{"compound": "Ti₂Co₃Cu₂", "space_group": "No. 160", "method": "EAM (force field)", "bulk modulus K [GPa]": 122}
{"compound": "C₁₂H₁₄N₂O₂Te₄", "space_group": "No. 14", "method": "rVV10", "bulk modulus K [GPa]": 12}
{"compound": "WRuCoAl", "space_group": "No. 47", "method": "DFT (LDA)", "bulk modulus K [GPa]": 262}
{"compound": "awaruite (Ni₃Fe)", "method": "SevenNet-l3i5 (machine-learned potential)", "bulk modulus K [GPa]": 197}